Calculated properties

r2SCAN predicts that tetragonal Sr2Pt3CuAl4 in P-4m2, No. 115 has a reflectivity for light of wavelength 450 nm of 65 %, a reflectivity for light of wavelength 550 nm of 68 %, a reflectivity for light of wavelength 633 nm of 69 % and a reflectivity for light of wavelength 650 nm of 69 %.